GeAsSe, substitutional Si on the As site (Si_As) in a sheet, substituted fraction x = 1/12
functional: SevenNet-0 (machine-learned potential)
ΔE_sub: 0.63 eV